DFT results

ZrSr<sub>2</sub>O<sub>3</sub>F<sub>2</sub> (P4/nmm, #129) by DFT-PBEsol -> V/N 15 Å³ per atom
LuTaS4 (C2/c), +1.5% uniaxial strain along [001] by DFT-r2SCAN -> lowest zone-centre optic mode frequency (negative when imaginary) 69.75 1/cm